tetragonal Ta3Ru4In2 [I4/mmm] was studied in DFT (r2SCAN), where its average volume per atom equals 17.2 Å3/atom.

Within DFT (r2SCAN), orthorhombic La3AlC [Imma] is found to have an average volume per atom of 28.3 Å3/atom.

hexagonal Au2Ta12N11 [P6_3/mmc] was studied in DFT (r2SCAN), where its average volume per atom equals 11.6 Å3/atom.

Within DFT-PBEsol, Sc2B3C [P6/mmm] is found to have an average volume per atom of 9.2 Å3/atom.

monoclinic Ca3CuFe12Ti16O48 [Cm] was studied in r2SCAN+U, where its average volume per atom equals 10.4 Å3/atom.

Within DFT (r2SCAN), Sn4V16O47Se [P1] is found to have an average volume per atom of 15.0 Å3/atom.

Within DFT (r2SCAN), cubic Mn3Os4Si [Im-3m] is found to have an average volume per atom of 13.2 Å3/atom.

orthorhombic InAl3N4 [Pmn2_1] was studied in DFT (r2SCAN), where its average volume per atom equals 11.5 Å3/atom.

monoclinic Ta3AuC2Sb [P2_1/m] was studied in DFT-PBEsol, where its average volume per atom equals 14.8 Å3/atom.

Within r2SCAN+D4, trigonal Ra5Hg4As2 [P-3m1] is found to have an average volume per atom of 42.7 Å3/atom.

Within DFT (r2SCAN), monoclinic PtSnGe [P2_1] is found to have an average volume per atom of 20.8 Å3/atom.

Within hybrid DFT (HSE06), tetragonal LiZn2GaO4 [I-4] is found to have an average volume per atom of 11.3 Å3/atom.

monoclinic WTeO6 [P2_1/c] was studied in r2SCAN+U, where its average volume per atom equals 12.1 Å3/atom.

Within DFT (r2SCAN), orthorhombic Ti3Mo2Tc2 [Cmcm] is found to have an average volume per atom of 15.2 Å3/atom.

Within DFT (r2SCAN), tetragonal CaCe3Co4Si4 [P4mm] is found to have an average volume per atom of 18.5 Å3/atom.

Within DFT (r2SCAN), CaZr8Mo4Sn3B20 [R-3m] is found to have an average volume per atom of 12.2 Å3/atom.

orthorhombic RbF·H2O [Pmma] was studied in DFT (r2SCAN), where its average volume per atom equals 14.6 Å3/atom.

Within DFT (r2SCAN), tetragonal LiCuBeSnS4 [I-4] is found to have an average volume per atom of 18.9 Å3/atom.

Within r2SCAN+rVV10, monoclinic Co2As2TeSe [P2_1] is found to have an average volume per atom of 16.7 Å3/atom.

Within DFT (r2SCAN), orthorhombic ZrTi3O8 [C222] is found to have an average volume per atom of 12.1 Å3/atom.

Within DFT (r2SCAN), Nb3Be2 [P4/mbm] is found to have an average volume per atom of 14.2 Å3/atom.

ZnSbO3F [Cm] was studied in r2SCAN+rVV10, where its average volume per atom equals 11.3 Å3/atom.

Within DFT (r2SCAN), MgSc2Se4 [Pmma] is found to have an average volume per atom of 24.0 Å3/atom.

Within DFT (r2SCAN), cubic Pt4ZnGa4Si3 [P-43m] is found to have an average volume per atom of 16.7 Å3/atom.